Simulation summary

According to r²SCAN+rVV10, a freestanding ZrO2 membrane with (001) faces and 6 cation layers, derived from the polar oIII polymorph (Pca2_1) (1 by 2 cell, polar axis c, positive face takes up 2 OH⁻ and negative face an equal number of H⁺ per 53 Å² cell) (remark: not checked against measurements) has an average net cation charge from Bader analysis in cation layer 1, counted from the face with positive bound charge of 2.63 e, an average net cation charge from Bader analysis in cation layer 2, counted from the face with positive bound charge of 2.67 e, an average net cation charge from Bader analysis in cation layer 3, counted from the face with positive bound charge of 2.68 e, an average net cation charge from Bader analysis in cation layer 4, counted from the face with positive bound charge of 2.68 e, an average net cation charge from Bader analysis in cation layer 5, counted from the face with positive bound charge of 2.68 e and an average net cation charge from Bader analysis in cation layer 6, counted from the face with positive bound charge of 2.63 e.
At the r²SCAN with HSE06 band edges level, titanium in an interstitial position in B-diniobium pentoxide (remark: a lower state may be missing; a further charge may be stable) shows a maximum stable charge state of 4 e and a minimum stable charge state of 1 e.
At the harmonic transition-state theory on optB88-vdW//rev-vdW-DF2 level, the reaction cyclo[C(CH2CH3)(SiI2)CHCHCHCH]* → cyclo[C(CH2CH3)(SiI)CHCHCHCH]* + I* on Ru/Si-terminated CsCl-type RuSi(110) (remark: the same calculation in rev-vdW-DF2 missed its lab check on barriers) shows a log10 of the forward rate constant in s⁻¹ at 200 °C of 7.2, a log10 of the forward rate constant in s⁻¹ at 300 °C of 7.8, a log10 of the forward rate constant in s⁻¹ at 400 °C of 8.3 and a log10 of the backward rate constant in site⁻¹ s⁻¹ at 300 °C and unit coverages of 8.4.
At the r²SCAN+rVV10 with HSE06 band edges level, an yttrium dopant on a molybdenum site in 3R-moly disulfide (space group #160) (remark: a charge may not be stable; an unsure finite-size correction; less sure for a partly filled d or f shell; this method missed its lab check) shows a (2-/3-) level relative to the valence band maximum of 1.31 eV and a (2-/3-) level's depth below the conduction band minimum of 0.11 eV.
According to optB88-vdW//r²SCAN+rVV10, an inhibitor layer of 3-hexyne (bound by hexyne + H* → C6H11*) on amorphous HfO2 surface bearing 6.7 OH groups per nm² (in-plane cell area 1.19 nm²) (remark: r2SCAN+rVV10 missed its lab check on layers' densities and losses; one patch of a glass that a learned potential made; this layer may not form) has a ΔE per molecule added, θ = 0 → 0.8 nm⁻² of -1.89 eV, a ΔE per molecule added, θ = 0.8 → 1.7 nm⁻² of -1.85 eV, a ΔE per molecule added, θ = 1.7 → 2.5 nm⁻² of -1.81 eV and a ΔE per molecule added, θ = 2.5 → 3.3 nm⁻² of -1.27 eV.
According to r²SCAN+SOC, KSn2 (space group #194) (r2SCAN-optimized geometry) has a Fermi velocity averaged over the Fermi surface of 8.51 ×10⁵ m/s.
According to HSE06 on r²SCAN geometries, an O atom (bonded to 2 In, 1 Ga and 1 Zn; 3.01 Å from the defect) at an O vacancy holding one H (charge -1; as H on metal; the missing O was bonded to 1 Ga and 3 Zn; nearest metals Zn at 2.0 Å, Ga at 2.2 Å, Zn at 2.5 Å, Zn at 2.5 Å and Zn at 2.7 Å) in low-density amorphous InGaZnO4 (5.53 g/cm³) (remark: such values missed their lab check; a learned potential made the glass; it may ionize in a larger cell; metals trap two of the electrons, and in HSE06 such forms are almost never as stable as charge +1) has a ¹⁷O NMR quadrupolar coupling parameter C_Q of -3.65 MHz.
According to r²SCAN+rVV10, a free-standing (0001) film of 8 cation layers cut from α (corundum, R-3c) Ga2O3 (indexed on a 5.0 × 5.0 × 13.4 Å cell, bare) (remark: not checked against measurements) has an effective co-ordination number of cation layer 1, counting inwards from each face and averaging the two of 4.3, an effective co-ordination number of cation layer 2, counting inwards from each face and averaging the two of 5.9, an effective co-ordination number of cation layer 3, counting inwards from each face and averaging the two of 5.7 and an effective co-ordination number of cation layer 4, counting inwards from each face and averaging the two of 5.7.
According to PBE0-D3(BJ)//ωB97X-D3(BJ), gaseous CH2FCF3 (name: 1,1,1,2-tetrafluoroethane) has a vertical ionisation energy (VIE) of 13.09 eV and an adiabatic IE of 11.77 eV.
According to rev-vdW-DF2, Mo(NH3)Cl2* dissociation to Mo(NH2)Cl2* and H* on the Mo/N termination of β-Mo2N(001) (remark: a much lower path may exist) has a breaking N-H bond distance at the TS of 1.34 Å, a TS imaginary mode frequency with a frozen slab (absolute value) of 1152 cm^-1, a Bader charge on the adsorbate in the transition state (net) of -0.78 e and a zero-point vibrational energy correction to the forward reaction barrier of -0.19 eV.
At the HSE06 hybrid DFT level, an O vacancy with added N near the interface of monoclinic HfO2(001) on amorphous SiO2 (at a depth of 0.2 Å in monoclinic HfO2 from interface 1) (remark: one site in one model) shows a spin-only total magnetic moment of the supercell, charge state +1 of 0.00 μB, a nearest-neighbor distance of the N atom, to O, charge state +1 of 1.469 Å and a net atomic charge on the N atom from IAO population analysis, charge state +1 of -0.65 e.
At the transition-state theory on r²SCAN+rVV10 level, the reaction O-H* + Ru(tmm)(CO)3 → O-Ru(CO)3(tmm·H)* (Ru(tmm)(CO)3 = tricarbonyl(trimethylenemethane)ruthenium) on amorphous MoO3 with 4.1 OH per nm² (a model of molybdenum's native oxide) (1.46 nm² cell, gas at 10 Pa) (remark: this method missed its lab check on sticking probabilities; one patch of a glass that a learned potential made) shows a kB T² d ln k/dT for the reaction from the adsorbed state at 250 °C of 0.73 eV, a log10 of the prefactor of the reaction from the adsorbed state in s⁻¹ at 250 °C of 12.9, a log10 of the rate constant from the adsorbed state in s⁻¹ at 250 °C of 5.9, a log10 of the rate constant of the reverse reaction in s⁻¹ at 250 °C of 0.7 and a log₁₀ of the forward reaction rate per surface site (s⁻¹) at 250 °C, back reaction ignored of -0.9.